Relaxed structures from a DFT study of CF2 adsorbed on Ge(100)-(2×1), with one SH and one H on each dimer, and every SH on the same side of the row

They can include metastable forms and reference structures, such as a clean host or a free molecule. Learned potentials proposed many of the starting structures, and made any amorphous part.

A slab (CF2Ge56H24S4), relaxed in r2SCAN+rVV10 with the first 32 atoms held:
87
Lattice="11.3135 0 0 0 11.3135 0 0 0 29" pbc="T T F"
H 3.677 0.849 5.008
H 9.332 0.846 5.002
H 4.809 1.98 5.006
H 10.468 1.982 5.001
H 0.847 3.673 5.001
H 6.505 3.678 5.008
H 1.982 4.81 5.002
H 7.637 4.81 5.006
H 3.675 6.502 5
H 9.333 6.506 5.008
H 4.812 7.638 5.001
H 10.465 7.64 5.005
H 0.85 9.334 5.009
H 6.503 9.33 5.001
H 1.98 10.467 5.006
H 7.641 10.466 5
Ge 2.828 0 5.938
Ge 8.485 0 5.938
Ge 0 2.828 5.938
Ge 5.657 2.828 5.938
Ge 2.828 5.657 5.938
Ge 8.485 5.657 5.938
Ge 0 8.485 5.938
Ge 5.657 8.485 5.938
Ge 1.414 1.414 7.353
Ge 7.071 1.414 7.353
Ge 4.243 4.243 7.353
Ge 9.899 4.243 7.353
Ge 1.414 7.071 7.353
Ge 7.071 7.071 7.353
Ge 4.243 9.899 7.353
Ge 9.899 9.899 7.353
Ge 11.292 0.021 8.763
Ge 8.508 2.806 8.759
Ge 2.805 2.85 8.757
Ge 0.021 5.635 8.758
Ge 5.635 5.679 8.761
Ge 2.846 8.467 8.76
Ge 8.464 8.507 8.758
Ge 5.679 11.292 8.757
Ge 4.238 1.411 10.081
Ge 7.073 4.242 10.086
Ge 9.903 7.075 10.085
Ge 1.414 9.9 10.097
Ge 1.41 4.239 10.25
Ge 7.075 9.902 10.25
Ge 9.898 1.415 10.258
Ge 4.239 7.074 10.251
Ge 5.658 2.819 11.443
Ge 8.496 5.651 11.447
Ge 2.833 0.001 11.46
Ge -0.001 8.483 11.461
Ge 0.001 2.827 11.718
Ge 2.816 5.662 11.703
Ge 5.652 8.497 11.703
Ge 8.486 11.312 11.717
Ge 1.49 1.333 13.015
Ge 6.973 1.474 13.007
Ge 4.3 4.154 12.978
Ge 9.841 4.336 13.016
Ge 7.158 7.012 12.978
Ge 1.325 7.138 13.015
Ge 9.978 9.823 13.019
Ge 4.176 9.987 13.015
Ge 7.955 3.353 14.222
Ge 6.188 5.125 14.207
Ge 5.124 0.529 14.3
Ge 3.346 2.309 14.277
Ge 10.785 6.189 14.305
Ge 9.003 7.965 14.279
Ge 2.323 8.99 14.254
Ge 0.558 10.756 14.28
H 5.505 0.159 15.739
H 11.162 5.818 15.744
H 2.682 8.633 15.707
C 8.457 2.818 16.109
F 8.356 1.455 16.233
H 4.828 6.486 16.165
H 10.585 0.705 16.316
S 2.66 2.955 16.305
F 9.768 3.138 16.346
S 8.364 8.661 16.305
S 5.767 5.55 16.397
H 3.703 3.797 16.476
H 7.53 7.614 16.49
S 0.24 11.097 16.46
H 7.852 3.271 16.9

A slab (CF2Ge56H24S4), relaxed in r2SCAN+rVV10 with the first 32 atoms held:
87
Lattice="11.3135 0 0 0 11.3135 0 0 0 29" pbc="T T F"
H 3.677 0.849 5.008
H 9.332 0.846 5.002
H 4.809 1.98 5.006
H 10.468 1.982 5.001
H 0.847 3.673 5.001
H 6.505 3.678 5.008
H 1.982 4.81 5.002
H 7.637 4.81 5.006
H 3.675 6.502 5
H 9.333 6.506 5.008
H 4.812 7.638 5.001
H 10.465 7.64 5.005
H 0.85 9.334 5.009
H 6.503 9.33 5.001
H 1.98 10.467 5.006
H 7.641 10.466 5
Ge 2.828 0 5.938
Ge 8.485 0 5.938
Ge 0 2.828 5.938
Ge 5.657 2.828 5.938
Ge 2.828 5.657 5.938
Ge 8.485 5.657 5.938
Ge 0 8.485 5.938
Ge 5.657 8.485 5.938
Ge 1.414 1.414 7.353
Ge 7.071 1.414 7.353
Ge 4.243 4.243 7.353
Ge 9.899 4.243 7.353
Ge 1.414 7.071 7.353
Ge 7.071 7.071 7.353
Ge 4.243 9.899 7.353
Ge 9.899 9.899 7.353
Ge 11.293 0.021 8.764
Ge 2.808 2.849 8.759
Ge 8.507 2.807 8.757
Ge 0.023 5.637 8.756
Ge 5.635 5.679 8.763
Ge 2.848 8.466 8.76
Ge 8.463 8.506 8.758
Ge 5.674 11.293 8.757
Ge 4.243 1.414 10.092
Ge 7.073 4.24 10.086
Ge 9.902 7.07 10.086
Ge 1.418 9.9 10.096
Ge 1.42 4.25 10.247
Ge 7.06 9.893 10.244
Ge 9.898 1.417 10.252
Ge 4.238 7.074 10.255
Ge 8.494 5.649 11.448
Ge 5.664 2.824 11.454
Ge 0.008 8.48 11.458
Ge 2.834 11.309 11.469
Ge 8.464 0 11.691
Ge 0.004 2.844 11.698
Ge 2.829 5.662 11.718
Ge 5.648 8.485 11.718
Ge 1.494 1.363 12.992
Ge 6.986 1.474 13.007
Ge 4.325 4.167 13.002
Ge 9.839 4.326 13.006
Ge 7.149 6.989 12.993
Ge 1.335 7.141 13.033
Ge 9.951 9.825 12.972
Ge 4.177 9.982 13.043
Ge 8.003 3.31 14.243
Ge 6.246 5.077 14.244
Ge 9.009 7.961 14.248
Ge 0.481 10.828 14.224
Ge 5.132 0.538 14.303
Ge 3.352 2.318 14.273
Ge 10.783 6.181 14.295
Ge 2.26 9.051 14.26
H 5.509 0.178 15.745
H 8.339 2.976 15.703
H 11.134 5.818 15.743
H 2.336 8.842 16.154
S 11.264 0.211 16.283
S 2.654 2.969 16.294
S 8.399 8.722 16.268
H 5.156 6.422 16.38
H 3.733 3.753 16.508
S 6.002 5.382 16.462
H 10.609 10.394 16.619
F 2.777 6.874 16.741
H 7.865 7.547 16.665
F 4.243 8.424 16.916
C 2.93 8.181 16.958

A slab (CF2Ge56H24S4), relaxed in r2SCAN+rVV10 with the first 32 atoms held:
87
Lattice="11.3135 0 0 0 11.3135 0 0 0 29" pbc="T T F"
H 3.677 0.849 5.008
H 9.332 0.846 5.002
H 4.809 1.98 5.006
H 10.468 1.982 5.001
H 0.847 3.673 5.001
H 6.505 3.678 5.008
H 1.982 4.81 5.002
H 7.637 4.81 5.006
H 3.675 6.502 5
H 9.333 6.506 5.008
H 4.812 7.638 5.001
H 10.465 7.64 5.005
H 0.85 9.334 5.009
H 6.503 9.33 5.001
H 1.98 10.467 5.006
H 7.641 10.466 5
Ge 2.828 0 5.938
Ge 8.485 0 5.938
Ge 0 2.828 5.938
Ge 5.657 2.828 5.938
Ge 2.828 5.657 5.938
Ge 8.485 5.657 5.938
Ge 0 8.485 5.938
Ge 5.657 8.485 5.938
Ge 1.414 1.414 7.353
Ge 7.071 1.414 7.353
Ge 4.243 4.243 7.353
Ge 9.899 4.243 7.353
Ge 1.414 7.071 7.353
Ge 7.071 7.071 7.353
Ge 4.243 9.899 7.353
Ge 9.899 9.899 7.353
Ge 11.292 0.021 8.763
Ge 2.807 2.85 8.761
Ge 8.508 2.805 8.756
Ge 0.023 5.634 8.756
Ge 5.634 5.679 8.761
Ge 2.847 8.467 8.758
Ge 8.463 8.508 8.76
Ge 5.677 11.293 8.757
Ge 4.242 1.412 10.088
Ge 7.071 4.238 10.082
Ge 9.905 7.072 10.082
Ge 1.416 9.901 10.093
Ge 9.897 1.415 10.256
Ge 1.412 4.243 10.253
Ge 4.237 7.075 10.252
Ge 7.07 9.903 10.251
Ge 8.497 5.646 11.439
Ge 5.666 2.818 11.451
Ge 0.006 8.478 11.454
Ge 2.836 11.309 11.46
Ge 8.478 0.004 11.714
Ge 11.311 2.833 11.715
Ge 2.819 5.665 11.71
Ge 5.645 8.498 11.706
Ge 1.492 1.339 13
Ge 6.985 1.484 13.024
Ge 4.311 4.161 12.982
Ge 9.825 4.329 13.015
Ge 7.15 6.997 12.967
Ge 1.331 7.15 13.024
Ge 9.984 9.83 12.993
Ge 4.167 9.983 13.029
Ge 6.207 5.111 14.22
Ge 9.009 7.96 14.236
Ge 5.125 0.532 14.297
Ge 3.348 2.313 14.27
Ge 7.974 3.341 14.27
Ge 10.791 6.179 14.294
Ge 2.302 9.011 14.282
Ge 0.534 10.791 14.269
H 5.494 0.169 15.742
H 8.314 3.01 15.731
H 11.159 5.788 15.728
H 2.665 8.645 15.732
H 4.864 6.551 16.122
S 8.274 8.707 16.236
S 0.005 0.173 16.316
S 2.671 2.962 16.301
S 5.768 5.591 16.393
H 3.709 3.812 16.463
H 7.574 7.58 16.511
H 11.136 10.222 16.778
C 10.634 8.348 17.796
F 10.533 7.056 17.996
F 10.155 8.892 18.89

A slab (CF2Ge56H24S4), relaxed in r2SCAN+rVV10 with the first 32 atoms held:
87
Lattice="11.3135 0 0 0 11.3135 0 0 0 29" pbc="T T F"
H 3.677 0.849 5.008
H 9.332 0.846 5.002
H 4.809 1.98 5.006
H 10.468 1.982 5.001
H 0.847 3.673 5.001
H 6.505 3.678 5.008
H 1.982 4.81 5.002
H 7.637 4.81 5.006
H 3.675 6.502 5
H 9.333 6.506 5.008
H 4.812 7.638 5.001
H 10.465 7.64 5.005
H 0.85 9.334 5.009
H 6.503 9.33 5.001
H 1.98 10.467 5.006
H 7.641 10.466 5
Ge 2.828 0 5.938
Ge 8.485 0 5.938
Ge 0 2.828 5.938
Ge 5.657 2.828 5.938
Ge 2.828 5.657 5.938
Ge 8.485 5.657 5.938
Ge 0 8.485 5.938
Ge 5.657 8.485 5.938
Ge 1.414 1.414 7.353
Ge 7.071 1.414 7.353
Ge 4.243 4.243 7.353
Ge 9.899 4.243 7.353
Ge 1.414 7.071 7.353
Ge 7.071 7.071 7.353
Ge 4.243 9.899 7.353
Ge 9.899 9.899 7.353
Ge 11.292 0.022 8.763
Ge 2.807 2.85 8.761
Ge 8.508 2.805 8.756
Ge 0.023 5.634 8.756
Ge 5.634 5.679 8.761
Ge 2.847 8.467 8.758
Ge 8.463 8.508 8.76
Ge 5.677 11.293 8.757
Ge 4.242 1.412 10.088
Ge 7.071 4.238 10.083
Ge 9.905 7.072 10.082
Ge 1.416 9.901 10.093
Ge 9.897 1.416 10.256
Ge 1.412 4.243 10.253
Ge 4.237 7.075 10.252
Ge 7.069 9.904 10.251
Ge 8.497 5.646 11.439
Ge 5.666 2.818 11.451
Ge 0.006 8.478 11.454
Ge 2.836 11.31 11.46
Ge 8.478 0.005 11.713
Ge 11.31 2.834 11.716
Ge 2.818 5.666 11.711
Ge 5.645 8.498 11.706
Ge 1.492 1.34 13.001
Ge 6.985 1.485 13.024
Ge 4.311 4.161 12.982
Ge 9.825 4.331 13.017
Ge 7.15 6.998 12.966
Ge 1.331 7.151 13.026
Ge 9.984 9.831 12.991
Ge 4.167 9.984 13.029
Ge 6.207 5.112 14.219
Ge 9.007 7.963 14.235
Ge 5.125 0.532 14.297
Ge 3.349 2.314 14.27
Ge 7.974 3.342 14.27
Ge 10.789 6.182 14.297
Ge 2.302 9.012 14.282
Ge 0.533 10.792 14.268
H 5.495 0.17 15.742
H 8.312 3.01 15.731
H 11.158 5.793 15.732
H 2.664 8.649 15.732
H 4.86 6.548 16.122
S 8.266 8.717 16.231
S 11.31 0.168 16.315
S 2.671 2.961 16.302
S 5.769 5.592 16.392
H 3.711 3.808 16.467
H 7.565 7.592 16.506
H 11.12 10.215 16.769
C 10.617 8.339 17.793
F 10.491 7.052 18.011
F 10.156 8.906 18.882

A slab (CF2Ge56H24S4), relaxed in r2SCAN+rVV10 with the first 32 atoms held:
87
Lattice="11.3135 0 0 0 11.3135 0 0 0 29" pbc="T T F"
H 3.677 0.849 5.008
H 9.332 0.846 5.002
H 4.809 1.98 5.006
H 10.468 1.982 5.001
H 0.847 3.673 5.001
H 6.505 3.678 5.008
H 1.982 4.81 5.002
H 7.637 4.81 5.006
H 3.675 6.502 5
H 9.333 6.506 5.008
H 4.812 7.638 5.001
H 10.465 7.64 5.005
H 0.85 9.334 5.009
H 6.503 9.33 5.001
H 1.98 10.467 5.006
H 7.641 10.466 5
Ge 2.828 0 5.938
Ge 8.485 0 5.938
Ge 0 2.828 5.938
Ge 5.657 2.828 5.938
Ge 2.828 5.657 5.938
Ge 8.485 5.657 5.938
Ge 0 8.485 5.938
Ge 5.657 8.485 5.938
Ge 1.414 1.414 7.353
Ge 7.071 1.414 7.353
Ge 4.243 4.243 7.353
Ge 9.899 4.243 7.353
Ge 1.414 7.071 7.353
Ge 7.071 7.071 7.353
Ge 4.243 9.899 7.353
Ge 9.899 9.899 7.353
Ge 11.291 0.022 8.763
Ge 8.507 2.807 8.757
Ge 2.807 2.851 8.758
Ge 0.022 5.635 8.758
Ge 5.635 5.678 8.762
Ge 2.848 8.466 8.758
Ge 8.464 8.506 8.758
Ge 5.676 11.293 8.758
Ge 4.243 1.417 10.086
Ge 7.073 4.24 10.087
Ge 9.9 7.07 10.085
Ge 1.416 9.9 10.091
Ge 7.069 9.898 10.248
Ge 9.898 1.417 10.255
Ge 1.415 4.242 10.252
Ge 4.238 7.073 10.252
Ge 2.837 -0.001 11.454
Ge 5.664 2.822 11.454
Ge 8.493 5.649 11.451
Ge 0.009 8.475 11.453
Ge 8.473 0.004 11.705
Ge 11.312 2.835 11.714
Ge 2.825 5.658 11.711
Ge 5.651 8.489 11.708
Ge 1.496 1.344 12.998
Ge 6.985 1.481 13.018
Ge 4.32 4.166 12.995
Ge 9.83 4.328 13.018
Ge 7.144 6.992 12.989
Ge 1.327 7.133 13.021
Ge 9.967 9.821 12.981
Ge 4.18 9.992 13.013
Ge 6.218 5.098 14.249
Ge 9.006 7.961 14.247
Ge 2.297 9.021 14.23
Ge 0.517 10.79 14.243
Ge 5.13 0.531 14.3
Ge 3.353 2.313 14.269
Ge 7.982 3.33 14.262
Ge 10.783 6.182 14.301
H 5.501 0.162 15.741
H 8.324 2.989 15.72
H 11.138 5.818 15.747
C 2.825 8.535 16.12
S 0.009 0.123 16.331
S 2.636 2.949 16.288
H 4.992 6.478 16.282
F 4.189 8.649 16.259
S 8.377 8.735 16.257
S 5.871 5.471 16.445
F 2.516 7.224 16.372
H 3.7 3.752 16.512
H 7.774 7.587 16.633
H 10.58 10.343 16.603
H 2.357 9.152 16.892
